DFT results

Compound & System & Theory & Remark & Segregation energy relative to the equivalent site in bulk RuAl (negative if bound), most stable site [eV] \\
\hline
Zn substituting for Ru at the Σ3 (111)[1-10] symmetric tilt grain boundary in CsCl-type RuAl & 1.62 solute atoms per nm² & DFT-PBEsol & not checked against measurements & -0.22 \\